Computed values

Zn diffusion along the Σ5 (210)[001] symmetric tilt grain boundary in fcc Rh | r2SCAN (remark: this method missed its lab check) | energy of the substitutional Zn above the most stable state of Zn there 0.00 eV | energy of the pair of substitutional Zn and a vacancy on Rh sites above the most stable state of Zn there 1.10 eV | energy of the Zn interstitial or interstitialcy above the most stable state of Zn there 0.55 eV